We ran LDA on lead-doped Hf0.5Zr0.5O2 in the polar Pca2_1 phase, Pb on 3.12% of cation sites with compensating V_O on 1.56% of O sites (fully relaxed, single Zr16Hf15PbO63 SQS) (remark: not checked against measurements) and found that its Hill bulk modulus, BH is 215 GPa and its shear modulus (Voigt–Reuss–Hill average) is 108 GPa.

We ran PBEsol on erbium-doped ZrO2 in the polar Pca2_1 phase, Er on 18.8% of cation sites with compensating V_O on 4.69% of O sites (fully relaxed, single Zr26Er6O61 SQS) (remark: not checked against measurements; the polar phase is strongly distorted; a more distorted form of the stress-free polar phase is lower) and found that its Hill bulk modulus, BH is 190 GPa and its shear modulus (Voigt–Reuss–Hill average) is 77 GPa.

When lanthanum-doped HfO2 in the polar Pca2_1 phase, La on 12.5% of cation sites with compensating V_O on 3.12% of O sites (fully relaxed, single Hf28La4O62 SQS) is calculated with HSE06 (remark: not checked against measurements; the polar phase is strongly distorted), the Hill bulk modulus, BH is 177 GPa and the shear modulus (Voigt–Reuss–Hill average) is 77 GPa.

When polar orthorhombic (Pca21) ZrO2 with Ga on 6.25% of the cation sites, Sc on 6.25% of the cation sites and compensating vacancies on 3.12% of the O sites (stress-free, one quasi-random Zr28Ga2Sc2O62 cell) is calculated with r2SCAN+rVV10 (remark: not checked against measurements; the polar phase is strongly distorted; uncertain, as one strain is very soft), the Hill bulk modulus, BH is 190 GPa and the shear modulus (Voigt–Reuss–Hill average) is 82 GPa.